Relaxed structures from a DFT study of C on Si's site near the interface of SiO2 on the polar faces of 4H-SiC

They can include metastable forms and reference structures, such as a clean host or a free molecule. Learned potentials proposed many of the starting structures, and made any amorphous part.

A periodic cell (C92H8O63Si119), relaxed in r2SCAN:
282
Lattice="11.0972 0 0 -0.4268 11.089 0 -0.8096 0.6209 25.9901" pbc="T T T"
C 4.049 4.633 0.492
C 4.924 1.634 0.648
C 3.163 7.63 0.619
C 7.952 1.041 0.734
C 0.964 5.302 0.722
C 6.149 6.862 0.691
C 8.268 9.028 0.694
C 10.842 0.117 0.75
C 1.879 2.385 0.758
C 10.007 3.051 0.774
C 7.026 3.892 0.77
C 9.177 6.069 0.812
C 0.178 8.292 0.799
C 5.298 9.818 0.781
C 2.309 10.563 0.755
Si 3.619 2.9 1.234
Si 2.748 5.855 1.163
Si 6.59 2.177 1.346
Si 5.729 5.129 1.285
Si 7.846 7.322 1.347
Si 4.871 8.087 1.328
Si 1.891 8.822 1.341
Si 7.028 10.322 1.27
Si 1.452 0.665 1.376
Si 0.599 3.581 1.38
Si 8.732 4.319 1.385
Si -0.23 6.588 1.432
Si 9.977 9.504 1.37
Si 4.027 11.044 1.362
Si 9.627 1.368 1.49
C 2.753 5.848 3.122
C 6.595 2.156 3.234
C 3.621 2.903 3.162
C 5.728 5.115 3.189
C 7.876 7.324 3.231
C 4.88 8.076 3.214
C 1.907 8.81 3.23
C 7.035 10.316 3.191
C 4.036 11.04 3.242
C 1.469 0.673 3.258
C 9.603 1.393 3.327
C 0.62 3.614 3.259
C 8.737 4.36 3.259
C -0.219 6.577 3.286
C 10.001 9.527 3.254
Si 5.312 3.393 3.844
Si 2.343 4.131 3.821
Si 4.452 6.346 3.823
Si 6.594 8.576 3.837
Si 6.173 0.435 3.863
Si 3.187 1.184 3.858
Si 0.212 1.901 3.92
Si 8.301 2.638 3.89
Si 10.448 4.849 3.891
Si 7.44 5.599 3.852
Si 1.501 7.077 3.851
Si 9.584 7.81 3.886
Si 3.61 9.312 3.867
Si 0.622 10.032 3.88
Si 8.729 10.756 3.898
C 5.323 3.39 5.747
C 2.353 4.134 5.735
C 7.451 5.604 5.746
C 4.465 6.352 5.73
C 1.505 7.082 5.748
C 6.599 8.575 5.739
C 6.179 0.426 5.758
C 3.194 1.181 5.764
C 0.21 1.905 5.796
C 8.306 2.639 5.772
C 10.453 4.857 5.77
C 9.594 7.816 5.77
C 3.619 9.313 5.763
C 0.632 10.038 5.776
C 8.733 10.763 5.781
Si 1.493 0.677 6.41
Si 9.589 1.404 6.392
Si 6.596 2.147 6.386
Si 3.624 2.902 6.394
Si 0.651 3.637 6.385
Si 8.738 4.369 6.376
Si 5.741 5.121 6.368
Si 2.776 5.853 6.387
Si -0.204 6.588 6.374
Si 7.875 7.336 6.368
Si 4.896 8.076 6.38
Si 1.92 8.807 6.395
Si 10.021 9.541 6.403
Si 7.025 10.287 6.404
Si 4.048 11.035 6.4
C -0.193 6.595 8.249
C 7.878 7.346 8.245
C 1.499 0.684 8.301
C 9.593 1.404 8.266
C 6.599 2.142 8.273
C 3.633 2.9 8.296
C 0.663 3.64 8.264
C 8.747 4.37 8.253
C 5.745 5.126 8.255
C 2.781 5.855 8.287
C 4.905 8.078 8.279
C 1.928 8.811 8.287
C 10.029 9.55 8.288
C 7.03 10.294 8.299
C 4.054 11.035 8.3
Si 9.182 6.127 8.831
Si 7.891 0.932 8.932
Si 1.932 2.416 8.937
Si 10.057 3.121 8.859
Si 7.01 3.874 8.854
Si 4.055 4.623 8.935
Si 1.076 5.36 8.915
Si 6.182 6.846 8.907
Si 3.208 7.58 8.933
Si 0.219 8.316 8.908
Si 8.316 9.06 8.912
Si 5.326 9.797 8.944
Si 2.352 10.537 8.933
Si -0.643 11.282 8.919
Si 4.902 1.667 8.957
C 10.074 3.112 10.719
C 7.007 3.871 10.708
C 9.189 6.133 10.677
C 7.899 0.94 10.849
C 1.938 2.428 10.846
C 4.067 4.627 10.847
C 1.083 5.357 10.819
C 6.191 6.848 10.81
C 3.218 7.585 10.841
C 0.222 8.314 10.796
C 8.323 9.062 10.807
C 2.355 10.542 10.824
C -0.64 11.296 10.811
C 4.907 1.669 10.893
C 5.331 9.799 10.858
Si 8.758 4.372 11.12
Si 1.503 0.696 11.432
Si 5.796 5.114 11.428
Si -0.225 6.575 11.391
Si 7.915 7.312 11.399
Si 10.044 9.562 11.403
Si 9.614 1.445 11.47
Si 6.63 2.192 11.475
Si 3.632 2.921 11.532
Si 0.63 3.641 11.462
Si 2.792 5.862 11.477
Si 4.922 8.072 11.508
Si 1.924 8.818 11.45
Si 7.048 10.289 11.46
Si 4.043 11.018 11.517
C 8.768 4.356 12.844
C 1.513 0.703 13.29
C 5.85 5.108 13.32
C -0.239 6.543 13.275
C 7.957 7.284 13.29
C 1.916 8.821 13.319
C 10.052 9.581 13.269
C 9.616 1.473 13.449
C 6.654 2.217 13.423
C 0.593 3.647 13.403
C 2.816 5.876 13.383
C 7.06 10.288 13.361
C 3.62 2.947 13.514
C 4.954 8.059 13.457
C 4.052 11.015 13.454
Si 7.68 5.461 13.827
Si 9.665 7.823 13.829
Si 6.224 0.47 13.932
Si 8.403 2.908 13.922
Si 10.235 4.817 13.855
Si 1.452 7.091 13.918
Si 0.655 10.067 13.907
Si 8.777 10.797 13.94
Si 3.191 1.173 14.008
Si 0.258 1.905 14.013
Si 5.387 3.455 14.04
Si 4.577 6.314 13.985
Si 6.718 8.515 13.996
Si 2.267 4.215 14.051
Si 3.606 9.222 14.167
C 8.774 4.441 15.168
H 1.218 7.051 15.353
O 9.729 7.953 15.468
O 4.775 6.183 15.633
O 7.196 8.46 15.608
O 2.973 8.704 15.649
O 0.645 10.27 15.554
O 8.792 10.524 15.587
O 6.374 0.587 15.656
O 2.991 1.019 15.652
O 0.463 1.731 15.661
O 5.578 3.7 15.678
O 1.975 4.481 15.659
O 5.043 9.671 15.675
Si 8.662 8.979 16.119
Si 1.51 0.603 16.24
H 8.777 4.46 16.255
C 5.638 10.566 16.256
Si 5.155 4.948 16.638
H 8.421 0.913 16.881
O 8.304 1.838 17.116
Si 2.338 5.07 17.123
Si 2.91 8.19 17.175
O 2.34 6.679 17.254
O 3.823 4.525 17.439
O 6.047 10.418 17.493
O 8.9 8.979 17.695
O 1.6 0.464 17.85
O 6.095 5.4 17.885
O 4.389 8.247 17.864
O 1.944 9.093 18.112
O 5.911 2.38 18.328
O 1.424 4.454 18.302
Si 7.561 2.313 18.458
Si 5.552 9.131 18.502
O 8.878 6.465 18.605
O 8.197 3.791 18.691
Si 8.415 7.997 18.879
O 6.796 8.196 18.893
Si 1.453 10.379 18.958
O 3.137 2.658 19.22
Si 4.755 2.643 19.471
Si 8.549 5.139 19.508
Si 5.769 5.451 19.522
Si 1.899 3.632 19.623
O 7.939 1.339 19.709
O 0.065 10.116 19.733
O 5.059 9.953 19.77
H 4.852 6.532 19.865
O 5.146 4.068 20.101
O 2.584 10.739 20.09
O 0.56 2.874 20.163
O 9.072 8.536 20.239
O 7.2 5.6 20.293
O 4.938 1.407 20.487
O 9.797 4.808 20.472
Si 4.111 10.941 20.621
O 2.371 4.629 20.842
Si 10.05 9.688 20.823
Si 8.555 1.138 21.191
Si -0.548 3.544 21.169
O 9.125 10.946 21.242
O 9.441 2.447 21.569
O 1.023 6.69 21.748
Si 1.588 5.214 22.142
O -0.282 9.026 22.089
O 7.311 0.953 22.224
O 4.542 10.636 22.154
O 0.325 4.191 22.402
Si 0.177 7.635 22.756
Si 5.595 11.5 23.062
O 9.952 6.787 23.199
O 2.472 5.431 23.488
O 5.163 1.516 23.832
O 1.143 7.92 24.031
O 8.811 4.463 24.096
O 4.138 3.696 24.227
O 9.74 2.033 24.283
O 5.031 6.003 24.283
O 3.93 8.21 24.261
O 6.671 8.232 24.275
O 2.371 10.133 24.325
O 8.693 10.377 24.324
O 6.14 10.627 24.291
O -0.017 11.243 24.325
O 2.587 1.609 24.377
Si 9.577 5.874 24.472
Si 3.647 5.162 24.586
Si 4.056 2.202 24.756
Si 5.303 7.515 24.812
Si 2.432 8.577 24.759
Si 7.306 9.662 24.831
Si 1.481 11.331 24.904
Si 9.614 11.633 24.873
Si 8.784 3.12 25.036
O 7.432 2.137 25.322
O -0.102 5.665 25.28
O 8.545 6.77 25.354
H 0.99 3.018 25.653
H 6.246 4.497 25.665
H -0.648 8.867 25.693
H 4.457 10.454 25.678

A periodic cell (C92H8O63Si119, charge +1, net moment 1 μB), relaxed in HSE06:
282
Lattice="11.0972 0 0 -0.4268 11.089 0 -0.8096 0.6209 25.9901" pbc="T T T"
C 4.056 4.637 0.512
C 3.163 7.631 0.631
C 4.937 1.637 0.664
C 0.967 5.306 0.736
C 6.15 6.869 0.714
C 8.266 9.045 0.703
C 10.848 0.127 0.775
C 7.961 1.053 0.751
C 1.886 2.389 0.777
C 10.011 3.059 0.804
C 7.03 3.899 0.794
C 9.184 6.078 0.812
C 0.179 8.3 0.816
C 5.304 9.825 0.791
C 2.316 10.569 0.77
Si 3.627 2.903 1.247
Si 2.749 5.858 1.181
Si 5.733 5.136 1.306
Si 4.872 8.094 1.341
Si 7.031 10.336 1.289
Si 1.457 0.67 1.395
Si 6.596 2.185 1.37
Si 0.605 3.586 1.402
Si 8.736 4.33 1.403
Si -0.228 6.594 1.448
Si 7.851 7.332 1.354
Si 1.892 8.827 1.354
Si 9.977 9.511 1.385
Si 4.033 11.05 1.376
Si 9.631 1.374 1.515
C 2.749 5.853 3.135
C 3.62 2.908 3.175
C 5.725 5.122 3.207
C 7.874 7.332 3.239
C 4.874 8.084 3.226
C 1.904 8.816 3.242
C 7.032 10.323 3.205
C 1.467 0.678 3.274
C 9.601 1.399 3.349
C 6.593 2.162 3.254
C 0.618 3.619 3.279
C 8.734 4.369 3.275
C -0.223 6.583 3.301
C 9.996 9.533 3.268
C 4.033 11.046 3.255
Si 2.341 4.136 3.831
Si 4.446 6.353 3.832
Si 6.589 8.583 3.843
Si 6.169 0.44 3.873
Si 3.183 1.189 3.867
Si 0.21 1.906 3.934
Si 8.297 2.645 3.902
Si 5.308 3.398 3.854
Si 10.444 4.856 3.903
Si 7.436 5.607 3.861
Si 1.496 7.083 3.86
Si 9.579 7.816 3.895
Si 3.604 9.318 3.875
Si 0.616 10.036 3.889
Si 8.724 10.761 3.911
C 2.343 4.139 5.744
C 4.452 6.358 5.737
C 6.588 8.58 5.745
C 6.168 0.43 5.767
C 3.183 1.186 5.772
C 0.2 1.91 5.809
C 8.296 2.646 5.784
C 5.312 3.395 5.756
C 10.442 4.864 5.782
C 7.441 5.611 5.755
C 1.493 7.088 5.757
C 9.583 7.822 5.78
C 3.605 9.318 5.771
C 0.619 10.042 5.786
C 8.722 10.768 5.792
Si 1.481 0.681 6.413
Si 9.578 1.409 6.395
Si 6.584 2.152 6.386
Si 3.612 2.906 6.395
Si 0.64 3.643 6.388
Si 8.727 4.377 6.38
Si 5.728 5.127 6.366
Si 2.762 5.859 6.389
Si -0.217 6.594 6.378
Si 7.863 7.344 6.369
Si 4.883 8.082 6.378
Si 1.906 8.813 6.398
Si 10.008 9.545 6.409
Si 7.013 10.291 6.405
Si 4.035 11.04 6.399
C 7.861 7.354 8.249
C 1.48 0.686 8.308
C 9.576 1.408 8.271
C 6.58 2.144 8.273
C 3.614 2.902 8.297
C 0.645 3.646 8.269
C 8.73 4.377 8.262
C 5.725 5.131 8.252
C 2.758 5.86 8.289
C -0.212 6.602 8.257
C 4.885 8.084 8.278
C 1.907 8.817 8.294
C 10.009 9.553 8.298
C 7.012 10.299 8.302
C 4.035 11.038 8.301
Si 6.99 3.877 8.841
Si 9.162 6.137 8.831
Si 7.874 0.936 8.925
Si 4.882 1.668 8.948
Si 1.909 2.419 8.932
Si 10.04 3.124 8.855
Si 4.033 4.627 8.922
Si 1.052 5.365 8.916
Si 6.163 6.851 8.893
Si 3.187 7.584 8.923
Si 0.198 8.321 8.912
Si 8.294 9.068 8.917
Si 5.308 9.804 8.934
Si 2.334 10.541 8.93
Si -0.664 11.284 8.919
C 10.051 3.113 10.719
C 6.982 3.871 10.695
C 9.16 6.147 10.682
C 7.877 0.945 10.844
C 1.907 2.429 10.841
C 4.037 4.629 10.831
C 1.049 5.362 10.829
C 6.164 6.854 10.792
C 3.191 7.587 10.832
C 0.194 8.319 10.807
C 8.29 9.073 10.822
C 5.309 9.807 10.849
C 2.334 10.546 10.83
C -0.667 11.295 10.815
C 4.882 1.668 10.886
Si 8.733 4.378 11.093
Si 1.473 0.697 11.42
Si 5.769 5.118 11.387
Si -0.26 6.583 11.402
Si 7.878 7.323 11.395
Si 1.9 8.818 11.432
Si 10.013 9.565 11.409
Si 9.588 1.445 11.463
Si 6.606 2.189 11.451
Si 3.6 2.921 11.501
Si 0.602 3.641 11.46
Si 2.761 5.862 11.458
Si 4.898 8.079 11.468
Si 7.014 10.309 11.463
Si 4.028 11.02 11.506
C 8.74 4.366 12.818
C 1.477 0.697 13.282
C 5.817 5.112 13.27
C -0.289 6.555 13.305
C 7.894 7.298 13.296
C 1.884 8.816 13.313
C 10.015 9.579 13.284
C 9.58 1.471 13.449
C 6.624 2.218 13.399
C 0.561 3.643 13.417
C 2.781 5.875 13.368
C 4.916 8.074 13.411
C 7.008 10.319 13.384
C 3.585 2.94 13.465
C 4.033 11.005 13.474
Si 10.196 4.818 13.846
Si 7.639 5.463 13.794
Si 8.368 2.913 13.876
Si 4.549 6.32 13.921
Si 1.417 7.088 13.901
Si 9.591 7.834 13.858
Si 0.62 10.062 13.894
Si 6.176 0.497 13.98
Si 3.152 1.175 13.984
Si 0.221 1.892 14.003
Si 5.342 3.457 13.95
Si 2.248 4.205 14.035
Si 6.649 8.545 13.975
Si 8.735 10.792 13.96
Si 3.559 9.215 14.065
C 8.722 4.436 15.135
H 1.25 7.153 15.347
O 9.513 7.949 15.491
O 0.682 10.219 15.54
O 2.935 1.068 15.617
O 5.518 3.667 15.589
O 4.789 6.19 15.556
O 6.95 8.584 15.616
O 8.725 10.508 15.59
O 6.05 0.71 15.714
O 0.402 1.656 15.671
O 2.021 4.433 15.661
O 3.365 8.885 15.686
Si 8.459 8.998 16.145
Si 1.516 0.551 16.229
H 8.71 4.482 16.219
Si 5.192 4.955 16.52
C 6.123 1.379 16.792
H 10.255 1.626 16.931
Si 2.397 5.08 17.096
O 2.349 6.691 17.088
Si 3.051 8.154 17.114
O 7.252 1.819 17.186
O 5.042 1.613 17.435
O 3.905 4.592 17.424
O 9.788 1.351 17.734
O 6.299 5.267 17.652
O 8.662 8.875 17.718
O 1.217 11.475 17.83
O 4.478 7.923 17.854
O 6.024 10.101 17.913
O 2.097 9.061 18.048
Si 8.502 2.073 18.305
O 1.538 4.465 18.319
O 8.688 3.672 18.395
O 9.015 6.362 18.617
Si 5.546 8.733 18.722
Si 8.402 7.836 18.92
Si 1.472 10.272 18.917
Si 4.687 2.174 19.008
O 6.783 7.776 19.103
O 3.143 2.55 19.201
O 5.65 3.38 19.347
Si 5.976 4.971 19.251
Si 8.781 4.958 19.396
Si 1.979 3.603 19.628
O 0.065 9.954 19.627
O 8.092 1.372 19.683
H 4.899 5.777 19.811
O 5.112 0.906 19.861
O 4.872 9.349 20.039
O 7.338 5.121 20.109
O 2.533 10.606 20.119
O 0.669 2.814 20.161
O 9.085 8.434 20.235
O 9.931 4.686 20.474
Si 4.095 10.666 20.56
Si 10.083 9.582 20.775
O 2.486 4.568 20.852
Si 8.649 1.077 21.188
Si -0.419 3.445 21.206
O 9.165 10.85 21.198
O 9.587 2.335 21.598
O 1.063 6.61 21.74
O -0.225 8.948 22.034
O 7.339 0.944 22.14
Si 1.678 5.162 22.148
O 4.511 10.792 22.105
O 0.451 4.101 22.418
Si 0.225 7.573 22.743
Si 5.626 11.545 23.028
O 9.996 6.746 23.206
O 2.535 5.422 23.492
O 5.23 1.562 23.832
O 1.186 7.884 24.009
O 8.826 4.462 24.127
O 6.161 10.625 24.22
O 9.738 2.04 24.313
O 4.169 3.699 24.257
O 5.056 6.011 24.314
O 3.945 8.217 24.282
O 6.682 8.241 24.309
O 2.355 10.118 24.337
O 8.705 10.394 24.349
O -0.004 11.277 24.346
O 2.642 1.587 24.382
Si 9.595 5.87 24.497
Si 3.682 5.163 24.617
Si 4.096 2.201 24.771
Si 5.313 7.524 24.839
Si 2.441 8.567 24.77
Si 7.31 9.681 24.835
Si 1.496 11.335 24.919
Si 9.626 11.646 24.903
Si 8.79 3.125 25.072
O -0.094 5.669 25.314
O 7.444 2.141 25.363
O 8.566 6.771 25.37
H 0.994 3.02 25.673
H 6.25 4.504 25.689
H -0.65 8.874 25.711
H 4.467 10.459 25.688

A periodic cell (C92H8O63Si119), relaxed in HSE06:
282
Lattice="11.0972 0 0 -0.4268 11.089 0 -0.8096 0.6209 25.9901" pbc="T T T"
C 4.048 4.634 0.509
C 3.16 7.63 0.639
C 7.957 1.05 0.749
C 4.931 1.634 0.662
C 0.961 5.303 0.735
C 6.146 6.864 0.713
C 8.264 9.036 0.71
C 10.843 0.122 0.774
C 1.881 2.385 0.777
C 10.008 3.054 0.801
C 7.025 3.894 0.791
C 9.178 6.072 0.819
C 0.176 8.295 0.819
C 5.3 9.82 0.795
C 2.311 10.566 0.775
Si 3.623 2.899 1.246
Si 2.744 5.854 1.181
Si 5.726 5.131 1.302
Si 4.869 8.089 1.344
Si 7.028 10.331 1.287
Si 1.452 0.666 1.396
Si 6.591 2.179 1.367
Si 0.601 3.582 1.401
Si 8.731 4.323 1.403
Si 7.845 7.326 1.358
Si 1.889 8.824 1.359
Si 9.974 9.507 1.386
Si 4.029 11.046 1.377
Si 9.627 1.37 1.513
Si -0.232 6.589 1.45
C 2.748 5.847 3.135
C 3.619 2.902 3.174
C 5.723 5.115 3.204
C 7.872 7.324 3.242
C 4.875 8.077 3.228
C 1.903 8.81 3.245
C 7.031 10.318 3.205
C 1.466 0.673 3.275
C 9.6 1.393 3.347
C 6.592 2.156 3.252
C 0.617 3.613 3.278
C 8.733 4.362 3.275
C -0.223 6.576 3.302
C 9.996 9.527 3.268
C 4.033 11.04 3.255
Si 2.341 4.13 3.833
Si 4.446 6.346 3.833
Si 6.589 8.577 3.846
Si 6.169 0.434 3.875
Si 3.183 1.184 3.869
Si 0.209 1.9 3.935
Si 8.296 2.638 3.903
Si 5.308 3.392 3.855
Si 10.443 4.849 3.904
Si 7.434 5.599 3.862
Si 1.496 7.077 3.862
Si 9.579 7.81 3.897
Si 3.605 9.312 3.878
Si 0.617 10.031 3.891
Si 8.724 10.755 3.911
C 2.347 4.131 5.744
C 4.456 6.349 5.738
C 6.591 8.572 5.745
C 6.171 0.423 5.766
C 3.186 1.179 5.771
C 0.203 1.902 5.808
C 8.297 2.637 5.782
C 5.315 3.387 5.755
C 10.444 4.854 5.781
C 7.443 5.602 5.754
C 1.497 7.079 5.757
C 9.586 7.813 5.778
C 3.61 9.311 5.772
C 0.624 10.036 5.785
C 8.725 10.76 5.79
Si 1.485 0.674 6.415
Si 9.58 1.401 6.397
Si 6.587 2.144 6.391
Si 3.616 2.899 6.4
Si 0.644 3.635 6.391
Si 8.728 4.367 6.383
Si 5.732 5.117 6.372
Si 2.767 5.85 6.392
Si -0.213 6.585 6.379
Si 7.866 7.334 6.37
Si 4.888 8.073 6.382
Si 1.911 8.805 6.4
Si 10.013 9.538 6.408
Si 7.016 10.284 6.408
Si 4.04 11.034 6.404
C 7.868 7.341 8.246
C 1.487 0.679 8.305
C 9.58 1.399 8.268
C 6.585 2.135 8.274
C 3.622 2.894 8.3
C 0.652 3.636 8.268
C 8.734 4.364 8.26
C 5.733 5.119 8.255
C 2.768 5.85 8.289
C -0.204 6.59 8.253
C 4.893 8.073 8.277
C 1.915 8.807 8.29
C 10.018 9.544 8.29
C 7.018 10.289 8.3
C 4.041 11.031 8.302
Si 9.17 6.121 8.831
Si 7.878 0.929 8.931
Si 1.919 2.412 8.938
Si 10.047 3.114 8.858
Si 6.996 3.864 8.855
Si 4.042 4.618 8.932
Si 1.062 5.355 8.919
Si 6.171 6.838 8.899
Si 3.195 7.575 8.927
Si 0.205 8.31 8.909
Si 8.304 9.055 8.91
Si 5.313 9.793 8.937
Si 2.34 10.533 8.931
Si -0.658 11.276 8.917
Si 4.89 1.661 8.961
C 10.062 3.103 10.716
C 6.989 3.852 10.709
C 9.175 6.125 10.676
C 7.883 0.934 10.843
C 1.923 2.424 10.842
C 4.051 4.622 10.838
C 1.067 5.352 10.825
C 6.176 6.837 10.795
C 3.202 7.579 10.831
C 0.204 8.306 10.797
C 8.306 9.055 10.802
C 5.315 9.794 10.845
C 2.34 10.536 10.822
C -0.659 11.287 10.805
C 4.89 1.66 10.897
Si 8.742 4.36 11.106
Si 1.481 0.69 11.418
Si 5.781 5.102 11.414
Si -0.244 6.568 11.398
Si 7.898 7.304 11.384
Si 1.906 8.81 11.43
Si 10.025 9.556 11.399
Si 7.031 10.288 11.446
Si 9.595 1.438 11.464
Si 6.613 2.171 11.492
Si 3.616 2.918 11.525
Si 0.614 3.632 11.464
Si 2.778 5.856 11.469
Si 4.911 8.065 11.475
Si 4.032 11.01 11.512
C 8.747 4.338 12.828
C 1.484 0.698 13.267
C 5.835 5.093 13.298
C -0.267 6.538 13.292
C 7.927 7.271 13.269
C 1.887 8.808 13.304
C 10.033 9.572 13.268
C 7.035 10.28 13.334
C 9.588 1.463 13.428
C 0.574 3.638 13.406
C 2.803 5.875 13.374
C 4.935 8.06 13.414
C 6.629 2.177 13.455
C 3.604 2.948 13.49
C 4.026 10.993 13.462
Si 10.209 4.802 13.848
Si 7.66 5.445 13.804
Si 9.62 7.821 13.831
Si 8.377 2.892 13.914
Si 1.432 7.081 13.903
Si 6.69 8.515 13.941
Si 0.634 10.07 13.896
Si 8.746 10.788 13.927
Si 6.189 0.412 13.998
Si 3.153 1.183 13.987
Si 0.221 1.891 14.002
Si 5.37 3.442 14.032
Si 2.251 4.213 14.047
Si 4.575 6.308 13.962
Si 3.562 9.209 14.046
C 8.75 4.43 15.143
H 1.261 7.157 15.348
O 9.582 7.948 15.46
O 0.691 10.256 15.536
O 2.89 1.145 15.602
O 0.367 1.681 15.646
O 1.966 4.522 15.649
O 4.824 6.197 15.597
O 7.041 8.511 15.562
O 8.747 10.518 15.565
O 5.568 3.707 15.66
O 3.354 8.895 15.657
O 5.824 11.439 15.666
Si 8.519 8.991 16.104
Si 1.478 0.616 16.223
H 8.753 4.455 16.229
Si 5.183 4.967 16.614
C 5.344 10.942 16.785
H 8.471 0.876 16.896
O 8.227 1.79 17.055
Si 2.372 5.157 17.086
O 2.427 6.773 17.113
Si 3.048 8.273 17.136
O 4.247 11.13 17.229
O 3.84 4.585 17.406
O 6.245 10.197 17.433
O 8.819 8.959 17.666
O 1.572 0.47 17.828
O 6.129 5.394 17.861
O 4.477 8.219 17.897
O 2.017 9.132 18.033
O 5.969 2.443 18.328
O 1.479 4.59 18.305
Si 7.607 2.328 18.435
O 8.295 3.786 18.623
O 8.925 6.451 18.594
Si 5.632 9.109 18.553
Si 8.444 7.973 18.882
Si 1.511 10.39 18.913
O 6.831 8.135 18.999
O 3.164 2.715 19.171
Si 4.778 2.667 19.438
Si 8.6 5.12 19.48
Si 5.807 5.45 19.502
Si 1.946 3.702 19.591
O 8.001 1.361 19.682
O 0.144 10.087 19.72
O 5.13 9.944 19.808
H 4.91 6.54 19.859
O 0.609 2.925 20.104
O 5.151 4.088 20.086
O 2.63 10.738 20.053
O 9.163 8.514 20.202
O 7.244 5.542 20.263
O 4.957 1.421 20.433
O 9.821 4.791 20.471
Si 4.149 10.955 20.585
O 2.411 4.66 20.84
Si -0.984 9.675 20.795
Si -0.497 3.535 21.142
Si 8.606 1.127 21.164
O 9.161 10.924 21.192
O 9.524 2.412 21.548
O 1.035 6.684 21.766
Si 1.617 5.213 22.142
O -0.258 9.019 22.088
O 4.553 10.692 22.137
O 7.351 0.955 22.193
O 0.37 4.171 22.381
Si 0.189 7.631 22.767
Si 5.624 11.527 23.04
O 9.968 6.786 23.225
O 2.487 5.423 23.498
O 5.205 1.542 23.834
O 1.15 7.915 24.045
O 8.817 4.466 24.131
O 9.731 2.035 24.309
O 4.15 3.699 24.253
O 5.033 6.01 24.309
O 3.928 8.213 24.287
O 6.667 8.242 24.308
O 2.362 10.128 24.349
O 6.161 10.641 24.266
O 2.619 1.597 24.391
O 8.705 10.379 24.357
O -0.01 11.27 24.351
Si 9.582 5.878 24.496
Si 3.654 5.162 24.602
Si 4.083 2.2 24.764
Si 5.3 7.521 24.836
Si 2.43 8.576 24.779
Si 7.305 9.675 24.842
Si 1.488 11.337 24.923
Si 9.618 11.64 24.898
Si 8.786 3.123 25.066
O -0.107 5.668 25.314
O 7.437 2.143 25.362
O 8.551 6.77 25.378
H 0.99 3.015 25.674
H 6.244 4.499 25.687
H -0.65 8.87 25.715
H 4.463 10.455 25.692
